Within PBEsol, KBiHf2O6 (Amm2) is found to have a lattice constant a of 8.223 Å, a unit-cell parameter b of 5.749 Å, a c lattice constant of 5.889 Å, a ρ of 8.363 g/cm³, a ⟨dNN⟩ of 2.128 Å and a shortest Hf–neighbor distance in the first coordination shell of 2.013 Å. Within GW (G₀W₀@PBE), BaPbAsBr (Pmm2, no. 25) is found to have a calculated Eg of 0.94 eV. Within PBEsol, ordered LiTa0.5Nb0.5O3 (R-3, no. 148) (uniaxial strain ∥ [0001]: -1.2%) is found to have an energy difference ΔE with respect to the unstrained lattice of 1.107 meV per atom and a longitudinal stress in uniaxial tension (+) or compression (−) of -2.563 GPa. Within PBEsol, KLaNBr (R3m) (+1.6% biaxial strain in the (11-20) plane) is found to have a lowest optical phonon frequency at Γ (imaginary shown as negative) of 66.29 cm⁻¹, an average high-frequency dielectric constant of 4.886 and a polarization-averaged long-wavelength refractive index of 2.211. Within PET-OMat-S (machine-learned potential), ordered Ta0.6Nb0.4C (C2/m, no. 12) is found to have a bulk modulus K of 302 GPa. ordered Hf0.5Zr0.5O2 (Pc, no. 7) (-0.8% biaxial strain parallel to (001)) was studied in HSE06@PBE, where its calculated Eg equals 5.97 eV. Ca2ZrTaO6 (P4/mmm, no. 123) was studied in AM05, where its V/N equals 13.2 Å3/atom. Within PET-MAD-S 1.6 (machine-learned potential), Ge2Bi2S5 (Cm, no. 8) is found to have a lowest optical phonon frequency at Γ (imaginary shown as negative) of -130.9 cm⁻¹.